Simulation summary

Compound	Space group	Case	Method	Highest stable charge state [e]	Lowest value of q among the stable charge states [e]
ZnMgSe₂	No. 115	substitutional zirconium on the zinc site, an ordered alloy	DD-RSH-CAM	2	0.00